the H-transfer step from adsorbed Mo(CH2CHCHCH2)3 to the Mo(110) surface, Mo(CH2CHCHCH2)3* → Mo(CH2CHCHCH2)2(CH2CHCHCH)* + H* was studied in optB88-vdW//rev-vdW-DF2 (remark: this method puts whole depositions too far uphill), where its reaction energy with each species adsorbed separately equals -1.20 eV.

F_O in low-density a-InGaZnO4 (5.53 g/cm³) (at an O site originally bonded to Zn at 1.98 Å, In at 2.15 Å, In at 2.40 Å, In at 2.40 Å) was studied in DD-PBE0 (remark: a learned potential made the glass; not checked against measurements; one site in one model), where its charge-state transition level (+1/-1) under the CBM equals -0.24 eV.

the gas-phase dissociation RhCp(CO)(OH2)⁺ → Rh(CO)(OH2)⁺ + Cp was studied in ωB97M-V//ωB97X-D3(BJ) (remark: not checked against measurements; a ground state's spin is unsure), where its reaction energy for dissociation at 0 K equals 3.49 eV.

Within HSE06 on r2SCAN geometries, an In atom (bonded to 5 O; to 6 O without the defect; 2.49 Å from the defect) at an O vacancy (charge +2; the missing O was bonded to 3 In and 1 Ga; nearest metals In at 2.2 Å, Ga at 2.3 Å, In at 2.5 Å, In at 2.6 Å and Ga at 3.8 Å) in a-In-Ga-O (cation ratio In:Ga = 1:1) (remark: such values missed their lab check, which had only other elements; a learned potential made the glass) is found to have a ¹¹⁵In quadrupolar coupling constant C_Q of 348 MHz.

the gas-phase reaction Rh(Me-amd)(CO)2 + NH3 → Rh(NH2)(CO)2 + HMe-amd (Me-amd: N,N'-dimethylacetamidinato) was studied in ωB97M(2)//PBE0-D3(BJ) (remark: not checked against measurements), where its molar enthalpy of reaction, Δ_rH_m, at 298 K equals 142.7 kJ mol⁻¹.

Within r2SCAN molecular dynamics, one impact of a neutral 25 eV Ar atom on a-SiO2 surface at a free OH coverage of 1.4 per nm² (incident along the normal, on a line that passes 1.52 Å from O 3.6 Å below the top and 1.12 Å from O 6.3 Å below the top, slab at 0 K, depths below the host's highest atom, negative above it) (remark: one trajectory, not a mean; a learned potential made the glass) is found to have a depth coordinate of the projectile at time 37.5 fs of 2.86 Å, a depth coordinate of the projectile at time 44.3 fs of 3.49 Å, a depth coordinate of the projectile at time 67.5 fs of 5.15 Å, a depth coordinate of the projectile at time 129 fs of 4.09 Å, a depth coordinate of the projectile at time 250.5 fs of 2.02 Å and a depth coordinate of the projectile at time 372 fs of 0.36 Å.

Within r2SCAN on HSE06 geometries, interstitial Rh in diamond cubic Si in Fd-3m (charge 0, spin 1/2, about C2v symmetry, nucleus: Si with 4 Si at 2.36 Å, 6.05 Å from the atom with the most spin, mean of 4 alike) (remark: sensitive to the k-mesh; the isotropic part lacks core polarization) is found to have a ²⁹Si Fermi contact term of -3.48 MHz and a b(²⁹Si) (A∥ = a + 2b) of -0.91 MHz.

a free-standing (101) film of 8 cation layers cut from polar orthorhombic (Pca21) HfO2 (polar axis c, with 5 H2O taken up on each face per 36 Å² cell) was studied in r2SCAN on r2SCAN+rVV10 geometries (remark: not checked against measurements), where its E(parent bulk) − E(monoclinic P21/c bulk) equals 61.7 meV per cation.

Within DFT-PBEsol, nitrogen incorporated on the carbon sublattice in B1 TiC (remark: not checked against measurements) is found to have a V_rel of -1.3 Å^3, a dE_f/dε for biaxial strain in the (001) plane, tension positive of 33 meV/% and a strain coefficient of the formation energy for uniaxial stress along [100], tension positive of 13 meV/%.

gaseous GaH2(SiMe3)⁺ (doublet, cation of: dihydrido(trimethylsilyl)gallium) was studied in ωB97X-D3(BJ), where its E_ZPE equals 3.375 eV.

Within RPBE//r2SCAN+rVV10, a rearranged form of bare β-Si3N4(0001), after replacing 2.0 N per nm² by 3 F each (1.50 nm² cell) (remark: a rebuilt layer, which a real surface needn't reach) is found to have a modification-induced vacuum level shift, measured against the potential deep inside the slab of 0.71 eV.

Within scalar-relativistic ωB97M-V, the B + Zr system (two neutral atoms in free space) (lowest electronic state found, head-on collision, by centre-of-mass energy) (remark: not checked against measurements) is found to have a turning-point distance for a collision energy of 1000 eV of 0.376 Å and a turning-point distance for a collision energy of 3000 eV of 0.2303 Å.

Nitrogen incorporated on the oxygen sublattice in MgAl2O4 spinel in #227 was studied in DD-RSH-CAM (remark: a charge may not be stable; the carriers may be the host's own; the host's gap may be too wide; this method missed its lab check), where its charge-state transition level (+4/+3) referenced to the VBM equals 2.29 eV, its charge-state transition level (+4/+3) under the CBM equals 6.94 eV, its charge-state transition level (+3/+2) referenced to the VBM equals 2.33 eV and its charge-state transition level (+3/+2) under the CBM equals 6.90 eV.

Within LC-ωPBE-D3(BJ)/SMD//B3LYP-D4, the aqueous cleavage of the Si-O bond of Si(OSiH3)(OH)2-OSiH3 (a cluster model of SiO2) by two HF (3 further explicit waters, etchant at 1 mol/L, its parts already together, associative path) (remark: this method missed its lab check) is found to have a Gibbs free energy of the reactant complex relative to the separated reactants at 25 °C of 30.9 kJ mol⁻¹, a relative Gibbs energy of TS1 (Si-F bond forming and H transfer, 25 °C, separated reactants taken as zero) of 66.6 kJ mol⁻¹, a relative free energy ΔG of the adduct IM1 at 25 °C (separated reactants taken as zero) of 46.6 kJ mol⁻¹, a free energy of intermediate 2 (an adduct) with respect to the isolated reactants at 25 °C of 45.5 kJ mol⁻¹, a ΔG(separated reactants → Si-O cleavage TS3) at 25 °C of 50.3 kJ mol⁻¹ and a product-complex free energy at 25 °C, referenced to the free reactants of 22.8 kJ mol⁻¹.

Within hybrid DFT (HSE06), an O vacancy near the interface of amorphous HfO2 on amorphous In2O3 (4.2 Å into the amorphous HfO2 from interface 2, at a site bonded to 3 Hf) (remark: one site in one model; shallow levels aren't counted; a lower structure may be missing) is found to have a charge state stable throughout the band gap of amorphous In2O3 of 2 e.

Within optB88-vdW//rev-vdW-DF2, AlCl3* on Al-terminated Al3Ti(110) (remark: the same calculation in rev-vdW-DF2 missed its lab check on binding energies) is found to have a ΔG of adsorption at 200 °C and a pressure of 10 Pa, harmonic adsorbate model of -0.80 eV, a ΔG of adsorption at 300 °C and a pressure of 10 Pa, harmonic adsorbate model of -0.55 eV and a ΔG of adsorption at 400 °C and a pressure of 10 Pa, harmonic adsorbate model of -0.30 eV.